According to LDA, cubic Ba2RuTaO6 (space group Fm-3m, no. 225) has a V/N of 12.7 A^3/atom.